Simulation summary

aqueous acid attack by H3O⁺ on cluster-modeled InP (In(OH)2(H2O)-PH2) with hydrolytic In-P bond rupture, hydrolytic pathway, 1 M etchant, 3 added explicit waters
functional: ωB97M-V/SMD//B3LYP-D4
remark: this method missed its lab check; the metal has fewer neighbors than in many solids, so may react far more easily than its film; the metal may hold too few waters; ωB97M-V's barriers on metals are below measured ones
ΔG‡ at 25 °C (maximum rise in G from the reactants or any prior minimum): 90.9 kJ mol⁻¹
log10 of the Eyring rate constant per bond (s⁻¹) at 25 °C and 1 M etchant: -3.1

TS2 for cleavage of the In–N bond of the InN model cluster In(OH)F(H2O)-NHIn(OH)2(H2O) by H3PO4 in water, 3 further explicit waters, etchant at 1 mol/L, a path on which the metal first binds the new group; at this point: In-N breaks and H transfer
functional: ωB97M-V/SMD//B3LYP-D4
WBI(In–N_leaving): 0.11
intrinsic atomic orbital partial charge on the central indium atom: 1.62 e
q_IAO(leaving N): -1.02 e

alpha-Al2O3 (R-3c), Mg on Al's site next to Si on Al's site, charge -1, spin 1/2, about C1 symmetry, nucleus: O with 3 Al at 1.80 to 1.92 Å, 2.34 Å from the atom with the most spin
functional: PBEsol on HSE06 geometries
remark: this charge is never the stable one
isotropic ¹⁷O hyperfine constant A_iso: -98.3 MHz
A_dip(¹⁷O) (A∥ = A_iso + 2A_dip): -11.2 MHz
oxygen-17 quadrupole coupling constant (QCC): 2.15 MHz
net unpaired spin inside the atomic Voronoi polyhedron: 0.087 electrons

excess Au atom in non-crystalline Si2N2O, q = -1 e, Fermi level in mid-gap, arithmetic mean over the global-minimum sites of the cells
functional: DD-PBE0 on r2SCAN geometries
remark: not checked against measurements; a learned potential made the glass
solution energy relative to a free Au atom: -0.72 eV

gas-phase reaction BBr2OH + H2O → BBr(OH)2 + HBr
functional: transition-state theory with Eckart tunneling on ωB97M-V//ωB97X-D3(BJ)
remark: this method missed its lab check on rates
log10 k at 100 °C (high-pressure limit, k in cm³ molecule⁻¹ s⁻¹): -17.9
log10 k at 200 °C (high-pressure limit, k in cm³ molecule⁻¹ s⁻¹): -17.0
log10 k at 300 °C (high-pressure limit, k in cm³ molecule⁻¹ s⁻¹): -16.4
log10 k at 400 °C (high-pressure limit, k in cm³ molecule⁻¹ s⁻¹): -15.9

amorphous multicomponent oxide with In, Ga and Zn cations in a mole ratio of 2:1:1, 13 non-hydroxyl O atoms (those within 4 Å of the defect) at interstitial H (charge +1; as a hydroxyl; nearest metals Ga at 2.3 Å, In at 2.6 Å, In at 2.8 Å, Ga at 3.1 Å and In at 3.2 Å)
functional: r²SCAN
remark: not checked against measurements; a learned potential made the glass; includes a lasting rearrangement of the glass; without the cell's charged background, about 0.2 eV higher per unit of positive charge
mean initial-state ΔEB(O 1s) relative to the same atoms with no defect: 0.04 eV

gaseous MnOF, name: fluorooxomanganese
functional: binary-encounter-Bethe (BEB) theory on G0W0 levels//ωB97X-D3(BJ)
remark: not checked against measurements; spin-contaminated
σ_max (total electron-impact ionization): 6.39 Å²
electron energy at which the ionization cross section peaks: 108 eV

the reaction CH2CH* → CH2* + CH* on Sc/Si-terminated ScSi(010) (axes c < a < b)
functional: harmonic transition-state theory on rev-vdW-DF2
remark: this method missed its lab check on barriers
log10 of the forward rate constant in s⁻¹ at 200 °C: -3.3
log10 of the forward rate constant in s⁻¹ at 300 °C: -0.5
log10 of the forward rate constant in s⁻¹ at 400 °C: 1.5
lg(k_rev/s⁻¹) at 300 °C, site-normalised, unit coverages: 3.1

AlP (F-43m) with a substitutional sulfur concentration of 1.5×10²¹ cm⁻³ (6.25% of the phosphorus sublattice), periodically repeated neutral dopants, lattice constants fixed at the undoped r2SCAN values, no SOC
functional: TASK on r2SCAN geometries
remark: the same calculation in HSE06 missed its lab check
Fermi energy measured from the top of the valence band: 3.034 eV
optical effective mass of the conduction electrons: 0.425 m_e
unscreened plasma frequency: 2.22 eV

amorphous multicomponent oxide with In, Ga and Zn cations in a mole ratio of 1:1:4, O atom (neighbours Zn at 1.94 Å (which has 5 O), Zn at 2.02 Å (4 O), In at 2.08 Å (5 O), Zn at 2.19 Å (4 O); 2.21 Å from the defect) at an O vacancy with one H 4.2 Å away (charge -1; as H on metal; the missing O was bonded to 1 In and 3 Zn; the metals nearest to the vacant site are Ga at 1.5 Å, In at 1.8 Å, Zn at 2.5 Å, Zn at 2.6 Å and Zn at 3.3 Å)
functional: LAK ΔSCF on r2SCAN geometries
remark: not checked against measurements; a learned potential made the glass; metals trap two of the electrons, and in HSE06 such forms are almost never as stable as charge +1; without the cell's charged background, about 0.2 eV higher per unit of positive charge
XPS chemical shift ΔEb of the O 1s level relative to its mean in the defect-free film: -1.47 eV

calcium fluoride (Fm-3m), substitutional lead impurity at the calcium site
functional: HSE
remark: spin-orbit coupling matters here, and is left out; the host's gap may be too narrow
(+2/0) defect level above the top of the valence band: 2.68 eV
(+2/0) defect level below the bottom of the conduction band: 6.77 eV
(0/−2) defect level above the top of the valence band: 8.45 eV
(0/−2) defect level below the bottom of the conduction band: 1.00 eV
(−2/−3) defect level above the top of the valence band: 8.77 eV
(−2/−3) defect level below the bottom of the conduction band: 0.68 eV

indium(III) phosphide (F-43m), ordered substitutional alloy with As occupying 1/8 of the P sites, neutral In8P7As supercell, space group F-43m, (111)[11-2] shear, all other stress components relaxed
functional: r²SCAN
length of the most stretched In–As bond at 17.5% shear strain: 2.632 angstrom
length of the most stretched In–As bond at 21% shear strain: 2.641 angstrom
length of the most stretched In–As bond at 24.5% shear strain: 2.650 angstrom
length of the most stretched In–As bond at 28% shear strain: 2.661 angstrom
length of the most stretched In–As bond at 31.5% shear strain: 2.673 angstrom
length of the most stretched In–As bond at 35% shear strain: 2.689 angstrom

bare m-ZrO2(-111) surface, ligand transfer O* + BBr3 → O-BBr2* + Br*, which hands Br to a top Zr atom (originally bonded to 6 O), lateral cell area of 1.33 nm²
functional: r2SCAN+rVV10
remark: not checked against measurements; the ligand ends on another atom
reaction energy relative to the separated reactants: -3.35 eV

bare RuO2(110), ordered monolayer of the phosphonic acid C12H27O3P (R-PO(OH)2 → RPO3H* + H*, R = dodecyl, H* on a surface anion), 3.4 molecules per nm², 2 per cell
functional: optB88-vdW on rev-vdW-DF2 geometries
remark: this kind of calculation missed its lab check; r2SCAN+rVV10's magnetism here may be an artefact; such changes were mostly too negative; noisy by about 0.05 eV; a proton has passed between the heads, so the equation gives their average form; without spin, though the layer may be magnetic
ΔΦ: -0.42 eV

elementary step SiH3Cl* → SiH3* + Cl* on tetragonal MoSi2(112) (Si termination) with CO pre-adsorbed at 9.7 per nm², simulation cell of 1.24 nm² in the surface plane
functional: harmonic transition-state theory on optB88-vdW//rev-vdW-DF2
remark: the same calculation in rev-vdW-DF2 missed its lab check on clean surfaces' barriers; the surface itself rearranges; the layer rearranges into a lower form than its reference; an adsorbed state may be short-lived; the layer has a lower arrangement that the search missed; counts from the reactant's rearranged layer; the top may be too high, as its layer is in a higher form than the reactant's; may include a further rebuilding of the surface; only an estimate, as no saddle converged
log10 of the forward rate constant in s⁻¹ at 200 °C: -10.5
log10 of the forward rate constant in s⁻¹ at 300 °C: -6.7
log10 of the forward rate constant in s⁻¹ at 400 °C: -4.1

polar o-HfO2 with 6.25% of the cations replaced by Ba and 3.12% of the O sites left vacant as compensation, ε_biax = +2%, (111) film, one Hf30Ba2O62 SQS, monodomain, axes: 1 long, 3 along P (P = 0 in fluorite)
functional: r2SCAN+rVV10
remark: not checked against measurements
stiffness matrix element C44: 78 GPa
stiffness matrix element C55: 44 GPa
stiffness matrix element C66: 66 GPa

a Ga vacancy with added H near the interface of pseudomorphic Al0.25Ga0.75N on GaN(0001), 4.2 Å into the Al0.25Ga0.75N from interface 1, the Ga face, (0001), of GaN against Al0.25Ga0.75N
functional: HSE
remark: one site in one model; a metastable level; the defect moves or rebonds away from this site; this method missed its lab check
Et − Ev (+4/+3), GaN: 0.57 eV
Et − Ev (+3/+2), GaN: 1.32 eV

SiC (P63mc), recoiling C atom, 4H polytype, on one of the polytype's inequivalent sites, bonded to 4 Si, 192-atom cell at 0 K, kicked along [-1 0.52 0.48 0.73], 45° from pointing at a bonded neighbour, on a line that passes 0.9 Å from the Si atom 4.3 Å ahead, one trajectory after a recoil of 27.1 eV
functional: RPBE on r2SCAN geometries
remark: not checked against measurements; run without spin, though a magnetic state lies lower
E_stored (relaxed defect configuration): 11.00 eV

tungsten (Pm-3n), A15-type, [111] tensile loading, transverse and shear stresses relaxed
functional: r²SCAN
lateral strain ε_lat parallel to [1-10] at 15% axial extension: -4.5 %
lateral strain ε_lat parallel to [1-10] at 17.5% axial extension: -5.3 %
lateral strain ε_lat parallel to [1-10] at 20% axial extension: -6.1 %
lateral strain ε_lat parallel to [1-10] at 22.5% axial extension: -6.8 %

diamond-cubic germanium, phosphorus on a lattice site neighboring phosphorus on a lattice site, net spin moment: 1 μB for charge +1, 0 μB for charge 0
functional: r²SCAN
remark: the pair isn't bound at some charges; from an extrapolated curve; such barriers missed their lab check, and real ones can be far lower
classical barrier to electron trapping by the defect in charge state +1, from configuration-coordinate curves: 0.06 eV
classical hole trapping barrier from configuration-coordinate potential energy curves, defect charge 0 before capture: 0.01 eV

nitrogen vacancy with an added hydrogen atom near the interface of Al2SiO5 deposited on GaN(0001), depth 1.5 Å in the GaN, Ga-polar (0001) face against Al2SiO5, interface 1
functional: HSE
remark: one site in one model; the passivant doesn't stay bonded at the defect
net magnetic moment (spin only) in charge state 0: 0.00 μ_B
nearest-neighbor distance of the H atom, to N, charge state 0: 1.018 angstrom
IAO atomic charge of H for the defect in charge state 0: 0.28 e

hexagonal gallium(III) nitride, substitutional magnesium impurity at the gallium site neighboring a substitutional magnesium impurity at the gallium site, ground-state configuration in each charge state
functional: HSE
remark: the pair may not be bound; not checked against measurements
thermodynamic transition level ε(-1/-2) relative to the valence band maximum at a hydrostatic volumetric strain of -1.5%: 0.912 eV
thermodynamic transition level ε(-1/-2) relative to the valence band maximum at a hydrostatic volumetric strain of +1.5%: 0.916 eV
(-1/-2) charge transition level above the VBM at -2% biaxial strain in the (001) plane: 0.820 eV
(-1/-2) charge transition level above the VBM at +2% biaxial strain in the (001) plane: 0.894 eV
CTL (-1/-2) from the valence band edge at -1% strain, [100] uniaxial loading, most favourable orientation: 0.860 eV
CTL (-1/-2) from the valence band edge at +1% strain, [100] uniaxial loading, most favourable orientation: 0.900 eV

wurtzite aluminum nitride (P63mc), substitutional boron impurity at the aluminum site neighboring a vacancy on the nitrogen sublattice, charge +2, spin 1/2, about Cs symmetry, nucleus: Al with 3 N at 1.84 to 1.85 Å, with the most spin, mean of 2 alike
functional: r2SCAN on HSE06 geometries
remark: the isotropic part lacks core polarization
isotropic ²⁷Al HFCC: 114 MHz
b(²⁷Al) = (A∥ − A_iso)/2: 16.2 MHz

initially bare Ru(10-10), after adsorbing 2.2 N per nm², 0.92 nm² cell
functional: r2SCAN+rVV10
remark: r2SCAN+rVV10's magnetism here may be an artefact
broken backbonds per supercell: 0